DFT results

RPBE on r²SCAN geometries predicts that an extra P atom in amorphous TaN (relaxed from the largest voids, mean over sites) (remark: the same calculation in r2SCAN missed its lab check; a learned potential made the glass; the glass settled further at some sites; single hops understate the barrier to diffusion) has an energy barrier of the most facile single hop of 1.54 eV and an E_sol at the saddle point of the easiest hop, referenced to bulk P of 1.90 eV.

RPBE on r²SCAN geometries gives an extra Cu atom in amorphous TaC (relaxed from the largest voids, mean over sites) (remark: the same calculation in r2SCAN missed its lab check; a learned potential made the glass; other atoms move most in some hops; the glass settled further at some sites; single hops understate the barrier to diffusion) an energy barrier of the most facile single hop of 1.20 eV and an E_sol at the saddle point of the easiest hop, referenced to bulk Cu of 1.23 eV.

RPBE on r²SCAN geometries predicts that an excess Ru atom in non-crystalline Ti₄₇N₃₃O₂₀ (starting positions at the largest voids, after relaxation, mean over sites) (remark: the same calculation in r2SCAN missed its lab check; a learned potential made the glass; single hops understate the barrier to diffusion) has an energy barrier of the most facile single hop of 1.25 eV and an E_sol at the saddle point of the easiest hop, referenced to bulk Ru of 3.06 eV.

PBEsol on r²SCAN geometries predicts that an excess Ga atom in non-crystalline Ti₃₇Al₂₇C₃₆ (starting positions at the largest voids, after relaxation, mean over sites) (remark: the same calculation in r2SCAN missed its lab check; a learned potential made the glass; some hops don't start from their lowest state; single hops understate the barrier to diffusion) has an energy barrier of the most facile single hop of 1.05 eV and an E_sol at the saddle point of the easiest hop, referenced to bulk Ga of 1.22 eV.

PBEsol on r²SCAN geometries gives an extra Pt atom in amorphous TaN (relaxed from the largest voids, mean over sites) (remark: the same calculation in r2SCAN missed its lab check; a learned potential made the glass; other atoms move most in some hops; single hops understate the barrier to diffusion) an energy barrier of the most facile single hop of 1.96 eV and an E_sol at the saddle point of the easiest hop, referenced to bulk Pt of 2.30 eV.

r2SCAN predicts that an excess Ta atom in non-crystalline Ti₄₇N₃₃O₂₀ (starting positions at the largest voids, after relaxation, mean over sites) (remark: this method missed its lab check; a learned potential made the glass; single hops understate the barrier to diffusion) has an energy barrier of the most facile single hop of 1.43 eV and an E_sol at the saddle point of the easiest hop, referenced to bulk Ta of 2.22 eV.

RPBE on r²SCAN geometries gives an excess Ru atom in non-crystalline TiN (starting positions at the largest voids, after relaxation, mean over sites) (remark: the same calculation in r2SCAN missed its lab check; a learned potential made the glass; the glass settled further at some sites; single hops understate the barrier to diffusion) an energy barrier of the most facile single hop of 1.62 eV and an E_sol at the saddle point of the easiest hop, referenced to bulk Ru of 2.70 eV.

RPBE on r²SCAN geometries gives an excess Ge atom in non-crystalline W₂N (starting positions at the largest voids, after relaxation, mean over sites) (remark: the same calculation in r2SCAN missed its lab check; a learned potential made the glass; the glass settled further at some sites; single hops understate the barrier to diffusion) an energy barrier of the most facile single hop of 1.64 eV and an E_sol at the saddle point of the easiest hop, referenced to bulk Ge of 2.43 eV.

PBEsol on r²SCAN geometries gives an excess W atom in non-crystalline Ta₅₀C₂₅N₂₅ (starting positions at the largest voids, after relaxation, mean over sites) (remark: the same calculation in r2SCAN missed its lab check; a learned potential made the glass; the glass settled further at some sites; single hops understate the barrier to diffusion) an energy barrier of the most facile single hop of 2.46 eV and an E_sol at the saddle point of the easiest hop, referenced to bulk W of 2.77 eV.

PBEsol on r²SCAN geometries predicts that an extra Ru atom in amorphous Ti42Si8N50 (relaxed from the largest voids, mean over sites) (remark: the same calculation in r2SCAN missed its lab check; a learned potential made the glass; some hops end in hardly any well; single hops understate the barrier to diffusion) has an energy barrier of the most facile single hop of 0.98 eV and an E_sol at the saddle point of the easiest hop, referenced to bulk Ru of 1.45 eV.

PBEsol on r²SCAN geometries predicts that an excess Cu atom in non-crystalline NbN (starting positions at the largest voids, after relaxation, mean over sites) (remark: the same calculation in r2SCAN missed its lab check; a learned potential made the glass; the glass settled further at some sites; single hops understate the barrier to diffusion) has an energy barrier of the most facile single hop of 2.34 eV and an E_sol at the saddle point of the easiest hop, referenced to bulk Cu of 2.64 eV.

RPBE on r²SCAN geometries predicts that an excess W atom in non-crystalline WN (starting positions at the largest voids, after relaxation, mean over sites) (remark: the same calculation in r2SCAN missed its lab check; a learned potential made the glass; single hops understate the barrier to diffusion) has an energy barrier of the most facile single hop of 1.45 eV and an E_sol at the saddle point of the easiest hop, referenced to bulk W of 2.34 eV.

RPBE on r²SCAN geometries predicts that an excess Al atom in non-crystalline W₂N (starting positions at the largest voids, after relaxation, mean over sites) (remark: the same calculation in r2SCAN missed its lab check; a learned potential made the glass; other atoms move most in some hops; the glass settled further at some sites; single hops understate the barrier to diffusion) has an energy barrier of the most facile single hop of 1.60 eV and an E_sol at the saddle point of the easiest hop, referenced to bulk Al of 1.69 eV.

PBEsol on r²SCAN geometries predicts that an excess Mg atom in non-crystalline Ti₃₇Al₂₇C₃₆ (starting positions at the largest voids, after relaxation, mean over sites) (remark: the same calculation in r2SCAN missed its lab check; a learned potential made the glass; single hops understate the barrier to diffusion) has an energy barrier of the most facile single hop of 1.18 eV and an E_sol at the saddle point of the easiest hop, referenced to bulk Mg of 1.79 eV.

PBEsol on r²SCAN geometries gives an excess B atom in non-crystalline TiN (starting positions at the largest voids, after relaxation, mean over sites) (remark: the same calculation in r2SCAN missed its lab check; a learned potential made the glass; some hops don't start from their lowest state; single hops understate the barrier to diffusion) an energy barrier of the most facile single hop of 1.00 eV and an E_sol at the saddle point of the easiest hop, referenced to bulk B of 1.27 eV.

PBEsol on r²SCAN geometries predicts that an extra Mo atom in amorphous Ni60Nb40 (relaxed from the largest voids, mean over sites) (remark: the same calculation in r2SCAN missed its lab check; a learned potential made the glass; some hops end in hardly any well; single hops understate the barrier to diffusion) has an energy barrier of the most facile single hop of 1.59 eV.